DFT results

Ca2PtAl3 (R-3m) by HSE12s -> C33 165.7 GPa, C44 54.23 GPa, VRH Poisson's ratio 0.218